Computed values

At the PBEsol level, TaTiHf4Si4 [P4/m, No. 83] shows a formation enthalpy of -0.86 eV per atom.
At the PET-MAD-S 1.6+D3(BJ) (machine-learned potential) level, Na3LuCl6 [R3, No. 146] shows a formation enthalpy of -2.36 eV per atom.